At the PBEsol+SOC level, FeMnMo₂V₄ (Pmm2, No. 25) (remark: doubtful: it includes the strain energy of another functional's geometry) shows an excess enthalpy over a mechanical mixture of Pmma V₂MoMn and Pmma V₂MoFe of -17.20 meV/atom.